First-principles data

When orthorhombic CoHo2BaO5 [Pnma] is calculated with r²SCAN+U, the hole effective mass along a is 27 m_e and the mh* (∥ b) is 43 m_e. When tetragonal Ga2ZnTe4 [P-42m] is calculated with r²SCAN+rVV10, the mh* (ab plane) is 0.48 m_e and the hole effective mass along the c axis is 0.64 m_e. We ran r²SCAN+rVV10 on Tl2InP2S7 [C2/m] and found that its mh* (∥ b) is 1.9 m_e, its hole mass 3° off the a-axis is 2.6 m_e and its mh at 3° to the (001) plane normal is 3.4 m_e. We ran r2SCAN meta-GGA on orthorhombic TaRbTeO6 [Imma] and found that its mh* (∥ b) is 1.1 m_e, its hole effective mass along the c axis is 4.9 m_e and its hole effective mass along a is 8.4 m_e. When trigonal ZnHg2S3 [P3m1] is calculated with r2SCAN meta-GGA, the mh* (ab plane) is 0.55 m_e and the hole effective mass along the c axis is 2.2 m_e. We ran r2SCAN meta-GGA on trigonal CdAg2Cs3F9 [P-3m1] and found that its mh* (ab plane) is 0.95 m_e and its hole effective mass along the c axis is 1.1 m_e. When MnS2 [P21/c] is calculated with r2SCAN meta-GGA, the mh* (∥ b) is 2.4 m_e, the hole mass 12° off the a-axis is 3.5 m_e and the mh at 12° to the (001) plane normal is 8.1 m_e. We ran r2SCAN meta-GGA on CuInAl4S8 [R3m] and found that its mh* (ab plane) is 1.9 m_e and its hole effective mass along the c axis is 3.5 m_e. When α-ZrS2O8 is calculated with r2SCAN meta-GGA, the mh* (∥ b) is 4.3 m_e, the hole effective mass along a is 12 m_e and the hole effective mass along the c axis is 16 m_e. We ran r²SCAN+U on tetragonal Mo2Y2O7 [I41/a] and found that its mh* (ab plane) is 1.5 m_e and its hole effective mass along the c axis is 4.9 m_e. When orthorhombic RhZnRbF6 [Imma] is calculated with r2SCAN meta-GGA, the mh* (∥ b) is 2.2 m_e, the hole effective mass along a is 17 m_e and the hole effective mass along the c axis is 41 m_e. We ran r2SCAN meta-GGA on orthorhombic PuIn2PbO8 [Cmmm] and found that its hole effective mass along a is 5.2 m_e, its mh* (∥ b) is 9.8 m_e and its hole effective mass along the c axis is 25 m_e. When Ruddlesden-Popper MnCa2O4 [I41/acd] is calculated with r²SCAN+U, the mh* (ab plane) is 3.7 m_e and the hole effective mass along the c axis is 1.8 m_e. When C5H6N10O [P-1] is calculated with r²SCAN+rVV10, the effective hole mass 20° away from the [1−1−1] direction is 39 m_e. We ran r2SCAN meta-GGA on monoclinic ZrHf2Mg3N6 [C2/m] and found that its mh* (∥ b) is 0.80 m_e, its hole effective mass along a is 0.81 m_e and its mh* (⊥ ab plane) is 0.95 m_e. We ran r2SCAN meta-GGA on monoclinic Pu3CuTl2O12 [C2/m] and found that its hole effective mass along a is 0.95 m_e and its mh* (∥ b) is 2.7 m_e.